DFT results

## C on Si's site near the interface of nitrided SiO2 on the polar faces of 4H-SiC, 3.2 Å into the 4H-SiC from interface 1, the Si face, (0001), of 4H-SiC against nitrided SiO2, at a site bonded to 4 C
DFT-r2SCAN results
remark: one site in one model; shallow levels aren't counted
stable charge state at the VBM of 4H-SiC: 1 e
q at E$_F$ = E$_{CBM}$ (4H-SiC): -1 e